Computed values

Formula; Space group; System; Theory; Remark; Result
3C-SiC; -; Gd incorporated on the Si sublattice, charge -1, no free-carrier scattering, 1e20 defects/cm³; PBEsol (partly with r²SCAN force constants) + T-matrix and Boltzmann transport; "the same calculation in r2SCAN missed its lab check on dopants that give free carriers; the defect's scattering is probably a little low; from a small supercell, whose images affect the defect strongly"; "κ_ph at 300 K for a 20 nm phonon-boundary scattering length 29.7 W/m·K; κ_ph at 300 K for a 100 nm phonon-boundary scattering length 64.1 W/m·K; κ_ph at 300 K for a 1000 nm phonon-boundary scattering length 96.1 W/m·K"
rhombohedral ZnInGaO4; #160; Sc incorporated on the Ga sublattice, ordered model, neutral, averaged over directions; r²SCAN + T-matrix and Boltzmann transport; "this method missed its lab check; the real, disordered material conducts heat much less well"; "k_L (300 K, defect conc. 1e17 cm⁻³) 24.8 W/m·K; lattice thermal conductivity κ_L (300 K, 1e18 defects/cm³) 24.8 W/m·K; κ_L at 300 K with 1 × 10¹⁹ defects/cm³ 24.7 W/m·K; lattice contribution to the thermal conductivity at 300 K with 1 × 10²⁰ defects per cm³ 24.2 W/m·K; phononic thermal conductivity at 300 K with 1 × 10²¹ defects per cubic centimetre 20.9 W/m·K"
Si-I; -; Na at an interstitial site, charge +1, no free-carrier scattering, 1e20 defects/cm³; r²SCAN + T-matrix and Boltzmann transport; this method missed its lab check on dopants that give free carriers; LTC at 300 K with the defect modelled as massless and altering only the interatomic force constants 120 W/m·K
sapphire (Al2O3); -; Ag incorporated on the Al sublattice, charge -2, Ag relaxed off the site, no free-carrier scattering, averaged over directions; HSE06 (partly with r²SCAN force constants) + T-matrix and Boltzmann transport; "the same calculation in r2SCAN missed its lab check on dopants that give free carriers; the defect's scattering is probably a little low; may not be converged in the phonon mesh"; "k_L (300 K, defect conc. 1e17 cm⁻³) 37.3 W/m·K; lattice thermal conductivity κ_L (300 K, 1e18 defects/cm³) 37.0 W/m·K; κ_L at 300 K with 1 × 10¹⁹ defects/cm³ 34.6 W/m·K; lattice contribution to the thermal conductivity at 300 K with 1 × 10²⁰ defects per cm³ 24.8 W/m·K; phononic thermal conductivity at 300 K with 1 × 10²¹ defects per cubic centimetre 10.5 W/m·K"
zinc-blende GeSi; #216; Al at an interstitial site, ordered model, charge +1, no free-carrier scattering, 1e20 defects/cm³; HSE06 (partly with r²SCAN force constants) + T-matrix and Boltzmann transport; "the same calculation in r2SCAN missed its lab check on dopants that give free carriers; from a small supercell, whose images affect the defect strongly; the real, disordered material conducts heat much less well"; "κ_ph at 300 K for a 20 nm phonon-boundary scattering length 8.26 W/m·K; κ_ph at 300 K for a 100 nm phonon-boundary scattering length 18.0 W/m·K; κ_ph at 300 K for a 1000 nm phonon-boundary scattering length 37.8 W/m·K"
bixbyite In2O3; Ia-3; Ti on In's site, C2-symmetric In site, charge +1, no free-carrier scattering; PBEsol (partly with r²SCAN force constants) + T-matrix and Boltzmann transport; "the same calculation in r2SCAN missed its lab check on dopants that give free carriers; the defect's scattering is probably a little low"; "k_L (300 K, defect conc. 1e17 cm⁻³) 12.8 W/m·K; lattice thermal conductivity κ_L (300 K, 1e18 defects/cm³) 12.8 W/m·K; κ_L at 300 K with 1 × 10¹⁹ defects/cm³ 12.7 W/m·K; lattice contribution to the thermal conductivity at 300 K with 1 × 10²⁰ defects per cm³ 12.0 W/m·K; phononic thermal conductivity at 300 K with 1 × 10²¹ defects per cubic centimetre 8.97 W/m·K"
zinc-blende GaAs; F-43m; W on Ga's site, charge +1, 2 unpaired electrons, no free-carrier scattering, 1e20 defects/cm³; HSE06 (partly with r²SCAN force constants) + T-matrix and Boltzmann transport; "the same calculation in r2SCAN missed its lab check on dopants that give free carriers; leaves out scattering by the defect's spin or reorientation"; phonon thermal conductivity at 300 K with the defect's mass mismatch but unchanged force constants 28.5 W/m·K
cubic diamond (C); -; Pt on a lattice site, charge +1, 1 unpaired electron, no free-carrier scattering, 1e20 defects/cm³; r²SCAN + T-matrix and Boltzmann transport; "this method missed its lab check on dopants that give free carriers; leaves out scattering by the defect's spin or reorientation; rough, as its electronic state depends on the k-points; the force constants are rough"; "κ_ph at 300 K for a 20 nm phonon-boundary scattering length 60.3 W/m·K; κ_ph at 300 K for a 100 nm phonon-boundary scattering length 152 W/m·K; κ_ph at 300 K for a 1000 nm phonon-boundary scattering length 256 W/m·K"